rhombohedral strontium platinum bromide SrPtBr6 in R-3m, #166; rVV10; calculated bandgap energy 0.67 eV
RbIn3I4 in Cmmm; AM05; Voigt–Reuss–Hill shear modulus 5.79 GPa; Young's modulus E in the Hill approximation 15.21 GPa; Poisson's ratio (Hill) 0.314; aggregate compressional wave velocity V_P 2.197 km s⁻¹; aggregate shear-wave velocity V_S 1.145 km s⁻¹
orthorhombic In2Al3PAs4 in Imm2, #44, biaxially strained by +3% in the (001) plane; DFT (PBEsol); cell length a 4.218 Å; cell length b 4.229 Å; lattice parameter c 27.97 Å; mass per unit volume 4.268 g/cm³; mean NN distance 2.500 Å; shortest Al nearest-neighbour distance 2.432 Å
orthorhombic TaW5Mo intermetallic in Fmm2, #42, (001) in-plane biaxial strain of -4.5%, no out-of-plane cell relaxation; DFT (r2SCAN); mean NN distance 2.635 Å; shortest Ta nearest-neighbour distance 2.635 Å; longest center-to-vertex distance in the Ta coordination polyhedron 2.762 Å
orthorhombic iron aluminum selenide FeAlSe3 in Cmc2_1, #36; PBEsol+DMFT; largest persistent d-electron local moment in the paramagnet 0.643 μ_B; largest instantaneous d-shell magnetic moment 1.791 μ_B; effective mass enhancement 1.612
orthorhombic PbSiGe2 in Amm2, #38; PET-OMat-S (machine-learned potential); ΔH_f 0.20 eV per atom
rhombohedral CaSiBr6 in R-3, #148; hybrid DFT (HSE06); volume per atom 29.3 A^3/atom
orthorhombic Ir4AgCu intermetallic in Amm2, #38, [010] axis strained by +2.4%, remaining dimensions unchanged; hybrid DFT (HSE06); electronic DOS in a window of about ±0.2 eV centered on the Fermi energy 0.643 states/eV per atom; energy difference ΔE with respect to the unstrained lattice 7.718 meV atom⁻¹; tension-positive uniaxial stress 6.055 GPa
monoclinic HfPtS2Se2 in Cm, #8; SCAN+rVV10; calculated smallest direct gap 1.068 eV
HfZrSi4C6 in Cm, +2% biaxial strain in the (001) plane, other dimensions held; DFT (PBEsol); hole eff. mass (directional harmonic avg.) 0.912 mₑ; mean biaxial stress (tension positive) 8.248 GPa
rhombohedral cesium titanium sulfide CsTiS2 in R3m, #160; DFT (r2SCAN); Θ_D (elastic) 310.1 K
tetragonal BaMg2LaCo intermetallic in P4/mmm, #123; SevenNet-l3i5 (machine-learned potential); ΔH_f 0.04 eV per atom
CO2 in Pbcn, at 1.5 GPa; DFT (r2SCAN); calculated smallest direct gap 7.291 eV
monoclinic RbSbF4 in C2, #5; DFT (PBEsol); electron effective mass 1.53 mₑ
hexagonal Ni3AuSn2 intermetallic in P6_3/mmc, #194, biaxially strained by +1.5% in the (0001) plane; vdW-DF2; calculated bandgap energy 0.00 eV
Pb2HgS2Cl2 in C2/m; hybrid DFT (HSE06); calculated smallest direct gap 3.068 eV
monoclinic scandium gallium aluminum nitride Sc3GaAl2N6 in Cm, #8, -0.8% axial strain in the [001] direction; SCAN; volume per atom 12.1 A^3/atom
C3H12GaN in R3m; r²SCAN+D3(BJ) (remark: doubtful); electron effective mass 2.08 mₑ
rhombohedral barium tungsten oxide Ba3W2O9 in R-3m, #166; hybrid DFT (HSE06); calculated bandgap energy 4.16 eV
triclinic C9H5N in P-1, #2, biaxially strained by +1.5% in the (010) plane; r²SCAN+D3(BJ) (remark: doubtful: the cell may not be fully relaxed); electron effective mass 2.36 mₑ
rhombohedral Ir4Sb4SeS3 in R3, #146; hybrid DFT (HSE06); calculated bandgap energy 2.12 eV
orthorhombic strontium copper cadmium germanide Sr2Cu2CdGe3 in Amm2, #38; DFT (r2SCAN); electronic DOS in a window of about ±0.2 eV centered on the Fermi energy 0.458 states/eV per atom
Ge4Si7C in P3m1; r²SCAN+SOC; volume per atom 19.3 A^3/atom
monoclinic hafnium zirconium palladium arsenide HfZr2Pd4As4 in Pm, #6, +1.5% axial strain in the [001] direction; PET-MAD-S 1.6 (machine-learned potential); volume per atom 18.3 A^3/atom
MnRu4Sn3 in I4/mmm; MACE-MPA-0 (machine-learned potential); Voigt–Reuss–Hill shear modulus 81.18 GPa; Young's modulus E in the Hill approximation 212.4 GPa; highest zone-center phonon frequency of the computed cell 218.5 1/cm; Poisson's ratio (Hill) 0.308; aggregate compressional wave velocity V_P 5.250 km s⁻¹; aggregate shear-wave velocity V_S 2.765 km s⁻¹
Ca2Ni6SiC in R-3m; MACE-MPA-0 (machine-learned potential); B_0 114 GPa
tetragonal LuZrInAl intermetallic in P4mm, #99; hybrid DFT (HSE06); ΔH_f -0.43 eV per atom
orthorhombic TaPd2 intermetallic in Immm, #71; PET-OMat-S (machine-learned potential); Voigt–Reuss–Hill shear modulus 76.62 GPa; Young's modulus E in the Hill approximation 203.8 GPa; Poisson's ratio (Hill) 0.330; aggregate compressional wave velocity V_P 4.691 km s⁻¹; aggregate shear-wave velocity V_S 2.364 km s⁻¹; Θ_D (elastic) 313.9 K
Ba2CoZnO2S2 in P3m1; DFT (PBEsol); largest on-site spin moment 2.312 μ_B
rhombohedral Ta7Cu6 intermetallic in R-3m, #166, (0001) in-plane biaxial strain of +1.5%, no out-of-plane cell relaxation; DFT (r2SCAN); mean NN distance 2.596 Å; shortest Cu nearest-neighbour distance 2.474 Å; longest center-to-vertex distance in the Cu coordination polyhedron 3.046 Å
SmTi2AlN in P4/mmm, at 4.5 GPa; DFT (PBEsol); volume per atom 15.8 A^3/atom
C3H12AlN in R3m, at 3 GPa; GW (G0W0@PBEsol); calculated bandgap energy 8.06 eV